DFT results

Within RPBE, a single Pb adatom on the Ni(111) surface (remark: the same calculation in r2SCAN+rVV10 missed its lab check on barriers) is found to have a surface migration energy by the hopping mechanism, easiest direction of 0.040 eV.
a single Ni adatom on the Mg(0001) surface was studied in DFT (PBEsol) (remark: the same calculation in r2SCAN+rVV10 missed its lab check on barriers; the adatom is metastable, as it's lower once it enters or rearranges the surface), where its surface migration energy by the hopping mechanism, easiest direction equals 0.103 eV.